Simulation summary

Q: What does r²SCAN+rVV10 give for triclinic C10H16N2O8 (P-1, no. 2)?
A: The isochoric specific heat capacity (298 K) is 1.15 J/(g K).

Q: What does DFT (r2SCAN) give for orthorhombic Rb2Li14Pb3O14 (Immm, no. 71)?
A: The isochoric specific heat capacity (298 K) is 0.562 J/(g K).

Task: estimate the r²SCAN+rVV10 result for monoclinic AgInGa4Te8 (C2, no. 5).
Answer: isochoric specific heat capacity (298 K) 0.221 J/(g K)

Q: What does r²SCAN+rVV10 give for monoclinic ordered Ba3Sb0.5P1.5 (P2_1/m, no. 11)?
A: The isochoric specific heat capacity (298 K) is 0.233 J/(g K).

Q: What does r²SCAN+rVV10 give for orthorhombic Rb2CoS2 (Ibam, no. 72)?
A: The isochoric specific heat capacity (298 K) is 0.402 J/(g K).

Task: estimate the DFT (r2SCAN) result for ZnBeS2 (Cm).
Answer: isochoric specific heat capacity (298 K) 0.591 J/(g K)

Task: estimate the DFT (r2SCAN) result for monoclinic Ta2O5 (C2/m, no. 12).
Answer: isochoric specific heat capacity (298 K) 0.299 J/(g K)

Task: estimate the r²SCAN+U result for C8H8N2Na2O14U (P-1).
Answer: isochoric specific heat capacity (298 K) 0.749 J/(g K)

Task: estimate the DFT (r2SCAN) result for monoclinic SrCaCoN2 (C2/m, no. 12).
Answer: isochoric specific heat capacity (298 K) 0.488 J/(g K)

Task: estimate the DFT (r2SCAN) result for triclinic Ba4ZrN4 (P-1, no. 2).
Answer: isochoric specific heat capacity (298 K) 0.286 J/(g K)

Task: estimate the DFT (r2SCAN) result for monoclinic Sr2Cu2S3 (C2/m, no. 12).
Answer: isochoric specific heat capacity (298 K) 0.411 J/(g K)

Q: What does DFT (r2SCAN) give for CoSb3 skutterudite?
A: The isochoric specific heat capacity (298 K) is 0.222 J/(g K).